Formula, Symmetry, Method, Result
YRhAg₂, "I4/mmm, No. 139", DFT (r2SCAN), distance between nearest silver atoms 2.80 Å; nearest-neighbour Y–Rh distance 2.80 Å
Rb2TcCl6, I4/mmm, r²SCAN+rVV10 shifted to the HSE06 gap, direct optical absorption onset E_onset at 10 μm⁻¹ 3.54 eV; absorption coefficient at 589 nm from direct transitions 0.00 per μm; ideal solar cell efficiency for a 0.5 μm thick absorber with direct absorption only 0.9 %
V₃Cr₃Ge₂, "R32, No. 155", DFT (r2SCAN), inverse volume compressibility 110 GPa
Hf₃Co₆P₅, "Pmmn, No. 59", DFT (r2SCAN), hafnium 5d occupation number per atom 3.2; occupied Hf 5d band centre relative to EF -3.50 eV; cobalt 3d occupation number per atom 7.9; occupied Co 3d band centre relative to EF -2.38 eV; phosphorus 3p occupation number per atom 3.7; occupied P 3p band centre relative to EF -5.45 eV
Co₂HTeO₆, "P1, No. 1", r²SCAN+U, effective hole mass 12° away from the [11̄1] direction 14 m_e; effective hole mass 16° away from the [110] direction 25 m_e; effective hole mass 13° away from the [11̄1̄] direction 34 m_e
KAg5Cl8, P-1, r²SCAN+rVV10, theoretical VBM–CBM gap 0.11 eV
C₁₂H₁₈, "R3̄, No. 148", r²SCAN+rVV10, splitting of the top two valence bands 0.00 eV
LaYBiTe, "R3m, No. 160", r²SCAN+rVV10, "bare intraband plasma frequency ħω_p 4.00 eV; minimum principal-axis bare plasma energy ħω_p,min 3.88 eV; lowest volume plasmon energy Ep 1.20 eV; width Δ(ħω) of the transparency band above the plasmon 0.10 eV; solar absorptance of an opaque sample 61 %; luminous transmittance of a 10 nm thick film 47 %"